DFT results

crystal	symmetry	system	theory	remark	result
cubic GaAs	F-43m	Bi replacing As at a full screw dislocation, Burgers vector 1/2⟨110⟩, line along ⟨110⟩, core structure: glide set, reconstructed with a double period, one defect per 16.0 Å of line	HSE06 on r2SCAN geometries	not checked against measurements	stable q (core site, EF − EV = Eg/2) 0.00 e; equilibrium charge state q in the bulk for EF = E_VBM + Eg/2 0.00 e; core-site defect level (0/-1) above bulk Ev 1.11 eV
Si(001)/SiO2 interface	-	Si dangling bond (backed by three Si, a centre of the Pb family) near the interface, 0.9 Å into the Si from interface 1, total charge 0, reaction: Si-Cl + H2O → Si-OH + HCl	HISS	one path at one site in one model; more than one step, with one saddle converged; not checked against measurements	ETS − [E(neutral passivated site) + E(H2O, gas)] 1.60 eV
Si dangling bond (backed by three C) with B in place of the Si near the interface of nitrided SiO2 on the polar faces of 4H-SiC	-	4H-SiC (0001) Si-face/SiO2 after nitridation, interface 1, 0.7 Å into the 4H-SiC	TASK	one site in one model; one charge is only metastable; the same calculation in HSE06 missed its lab check	0/-1 trap level above the valence band edge of 4H-SiC 3.05 eV; -1/-2 trap level above the valence band edge of 4H-SiC 3.50 eV
Rh adatom on Fe(100)	-	-	r2SCAN+rVV10	this method missed its lab check on barriers	ΔE_hop, easy direction 1.454 eV; E_exch, barrier for swapping with a top-layer atom 1.307 eV
amorphous InGaZnO_x (In/Ga/Zn molar ratio 2/1/3)	-	O atom (of a hydroxyl; neighbours In at 2.20 Å (which has 5 O), Zn at 2.26 Å (5 O), In at 2.40 Å (6 O); H at 1.005 Å; 1.0 Å from the defect) at interstitial H (charge +1; as a hydroxyl; nearest metals In at 2.5 Å, In at 2.6 Å, Ga at 2.6 Å, Zn at 2.7 Å and In at 2.7 Å)	LAK ΔSCF on r2SCAN geometries	a learned potential made the glass; without the cell's charged background, about 0.2 eV higher per unit of positive charge	ΔEB(O 1s) with respect to the pristine-film O average 1.46 eV
aqueous cleavage of the Sn-O bond of Sn(OH)3-OGa(OH)2(H2O) (a cluster model of an oxide of In, Ga, Zn or Sn, such as IGZO or ITO) by HF with H3O⁺	-	explicit solvation by 3 extra waters, 1 molar etchant in preassociated form, bond from metal to entering group formed first	ωB97M-V/SMD//B3LYP-D4	this method missed its lab check; includes the metal's uptake of water; the metal may hold too few waters; forms with a further bridge, which can be much lower, were left out	ΔGRC relative to isolated reactants (T = 25 °C) -111.5 kJ mol⁻¹; G_rel of the 1st TS (forming Sn–F bond, 25 °C, zero at separated reactants) -83.7 kJ mol⁻¹; relative Gibbs energy of intermediate 1 (bond intact, new group other than H2O on the metal center, 25 °C, separated reactants = 0) -134.1 kJ mol⁻¹; free energy at 25 °C of the second activated complex (2 hydrogen transfers) relative to the sum of the individual reactant free energies -78.2 kJ mol⁻¹; ΔG of the second intermediate vs. separated reactants (bond intact, new ligand other than H2O on the metal, 25 °C) -85.1 kJ mol⁻¹; G(TS3, Sn-O breaking) − ΣG(isolated reactants) at 25 °C -75.5 kJ mol⁻¹
bare GaN(10-10)	-	band of the antisymmetric Si-C stretch of CH3 bonded to Si (mixed with the rock of CH3 bonded to Si; the lower in wavenumber of 2 such; one mode per cell) at the reacting site after the step SiMe3(NMe2) → SiMe3* + NMe2*, 1.0 nm² cell	DFT-PBEsol	the product may have lower forms	average bond length for the stretching mode 1.885 Å
GaF3(01-12) with one added GaF3 unit	-	reaction Ga(OCH3)* + F* + CH3OH(g) → Ga(OCH3)2* + HF(g) at the added Ga atom (originally bonded to 6 F), 2.01 nm² cell	rev-vdW-DF2//r2SCAN+rVV10	not checked against measurements; a state may be metastable	reaction energy of the ligand uptake step -0.22 eV